Simulation summary

Crystal	Space group	Theory	Remark	Result
Sc3CSF	P21/m	r²SCAN	-	mean Bader basin volume (Sc) 12.6 Å³; mean Bader basin volume (C) 17.8 Å³; mean Bader basin volume (S) 25.9 Å³; mean Bader basin volume (F) 11.6 Å³
TaCu3Se3S	R3m	r²SCAN	-	gap slope with pressure -17.6 meV/GPa; theoretical gap slope with log volume 0.69 eV; theoretical least direct gap slope with log volume 0.89 eV; hydrostatic bulk modulus 39.1 GPa
ordered Ta0.5Nb0.5W	P4/mmm	r²SCAN	-	mean Bader basin volume (Ta) 14.8 Å³; mean Bader basin volume (Nb) 14.2 Å³; mean Bader basin volume (W) 19.1 Å³
RuCo2Sc3	P4/mmm	r²SCAN	-	reflectance (450 nm) 48 %; reflectance (550 nm) 47 %; reflectance (633 nm) 44 %; reflectance (650 nm) 45 %
LaCa2Ge4	Immm	r²SCAN	-	mean interband ε2 from 800 to 2500 nm 21
CaRhIrGa2	I-4m2	r²SCAN	-	field gradient Vzz (Ga) -2.90 ×10²¹ V/m²; field gradient's asymmetry (Ga) 0.52; quadrupole coupling size (Ga) 12.0 MHz; highest NQR line (Ga) 6.25 MHz
CuHfSi2	P4/nmm	r²SCAN	-	states at the Fermi level per eV per atom of its element (Hf 5d) 0.65; states at the Fermi level per eV per atom of its element (Cu 3d) 0.13; states at the Fermi level per eV per atom of its element (Si 3p) 0.24
Zr2Pt2GaSb	I-42d	r²SCAN	-	energy above hull 0.0 meV/atom; cohesive energy 5.83 eV/atom; density 10.2 g/cm³; formation energy with spin-orbit coupling -1.135 eV/atom
MgScLa3	C2/m	r²SCAN	-	states at the Fermi level 1.00 per eV per atom
FrKPo4	P4/mmm	r²SCAN+rVV10	-	mean Bader basin volume (Fr) 45.8 Å³; mean Bader basin volume (K) 23.6 Å³; mean Bader basin volume (Po) 46.9 Å³
Ba2ThPuS6	P21/c	r²SCAN+rVV10 shifted to the HSE06 gap	-	theoretical onset above band gap 0.16 eV; onset of direct absorption at 10 per μm 2.65 eV; direct absorption at 589 nm 0.45 per μm; efficiency of an ideal solar cell 0.5 μm thick by direct absorption 17.5 %
Au6ZnIn	Fmmm	r²SCAN	-	interband ε2 (3 eV) 6.6; interband ε2 (5 eV) 4.6
Ti3PdO	I4/mcm	r²SCAN	-	shear modulus 57.8 GPa; Young's modulus 156 GPa; Poisson ratio 0.35; density 6.47 g/cm³; hydrostatic bulk modulus 174 GPa; universal anisotropy index 0.68
La2Pd2SnP	P-6m2	r²SCAN	metallic, and in good metals electrons carry most of the heat	bulk over shear modulus 2.83; longitudinal sound speed 4.16 km/s; transverse sound speed 2.04 km/s; mean sound speed 2.29 km/s; Debye temperature 237 K; minimum lattice thermal conductivity 0.55 W/(m K)
InPrK2I6	R3	r²SCAN+rVV10	4f levels left out	theoretical least direct gap 2.67 eV; theoretical band gap with spin-orbit coupling 2.49 eV; theoretical least direct gap with spin-orbit coupling 2.57 eV
Ga3Sr2Si	Fmmm	r²SCAN	-	permittivity at 633 nm (ε1) 13; permittivity at 633 nm (ε2) 18
ordered Mg0.5Zn1.5Ir	Cmmm	r²SCAN	-	nearest neighbours (Ir–Zn) 2.52 Å; nearest neighbours (Mg–Zn) 2.62 Å
cesium tetragermanate	P6_3/m	r²SCAN	-	field gradient Vzz (Cs) 12.8 ×10²¹ V/m²; field gradient's asymmetry (Cs) 0.00; quadrupole coupling size (Cs) 1.06 MHz; highest NQR line (Cs) 0.227 MHz
Au2Pd8Se	Imm2	r²SCAN	-	permittivity at 633 nm (ε1) -7.6; permittivity at 633 nm (ε2) 19
BaMgCoF6	C2/c	r²SCAN+U shifted to the HSE06 gap	-	onset of direct absorption at 1 per μm 7.91 eV; theoretical onset above band gap 2.76 eV; onset of direct absorption at 10 per μm 9.07 eV; direct absorption at 589 nm 0.00 per μm; efficiency of an ideal solar cell 0.5 μm thick by direct absorption 0.0 %
EuPt4Ge12	Im-3	r²SCAN	-	mean Bader charge (Eu) 1.44 e; mean Bader charge (Pt) -0.99 e; mean Bader charge (Ge) 0.21 e
Ti4CP2	Pbam	r²SCAN	-	electrons per atom (filled shells, Ti 3d) 2.9; band centre from the Fermi level (filled shells, Ti 3d) -2.40 eV; electrons per atom (filled shells, C 2p) 3.4; band centre from the Fermi level (filled shells, C 2p) -3.61 eV; electrons per atom (filled shells, P 3p) 3.9; band centre from the Fermi level (filled shells, P 3p) -3.98 eV
TiV	P4/nmm	r²SCAN	-	electrons per atom (filled shells, Ti 3d) 3.0; band centre from the Fermi level (filled shells, Ti 3d) -1.26 eV; electrons per atom (filled shells, V 3d) 3.9; band centre from the Fermi level (filled shells, V 3d) -1.61 eV
Sb4Se3	R-3m	r²SCAN+rVV10	-	states at the Fermi level 0.021 per eV per atom
Al5CuSc6	Cmmm	r²SCAN	-	electrons per atom (filled shells, Sc 3d) 2.0; band centre from the Fermi level (filled shells, Sc 3d) -1.77 eV; electrons per atom (filled shells, Cu 3d) 9.7; band centre from the Fermi level (filled shells, Cu 3d) -3.02 eV; electrons per atom (filled shells, Al 3p) 2.5; band centre from the Fermi level (filled shells, Al 3p) -2.52 eV
AuK5O2Br2	Pbam	HSE06	-	theoretical band gap 3.43 eV
In2Ca5As	I4/mcm	r²SCAN	-	volume 30.3 Å³/atom
La3SiBr3	I4_132	r²SCAN+rVV10	-	states at the Fermi level per eV per atom of its element (La 5d) 0.73; states at the Fermi level per eV per atom of its element (La 4f) 0.094; states at the Fermi level per eV per atom of its element (Si 3p) 0.064; states at the Fermi level per eV per atom of its element (Br 4p) 0.029
RhFe2Sc8	C2/m	r²SCAN	-	net moment 0.00 μB/atom
NiPdPuO6	P-31c	r²SCAN+U	-	net moment 0.44 μB/atom
Pt2Ba3O7	Cc	r²SCAN	-	net moment 0.08 μB/atom
Ba4GeN4	P-1	r²SCAN	-	distance to the next valence band 0.02 eV